## Al-doped, O-deficient anatase TiO2 (2 Al_Ti + 1 V_O in 8 f.u.), lowest arrangement found, (001) film at +2% biaxial strain, space group P-1
DFT-PBEsol results
remark: not checked against measurements
lowest zone-center optical phonon frequency of the 23-atom cell without LO-TO splitting: 66 cm^-1
ω_max(Γ) (optical modes, 23-atom cell, no LO-TO splitting): 952 cm^-1